Calculated properties

## Ti15TeO32 (P1)
r2SCAN results
volumetric mass density: 4.42 g/cm^3
energy relative to the most stable decomposition products: 38 meV atom⁻¹
cohesion energy: 6.55 eV per atom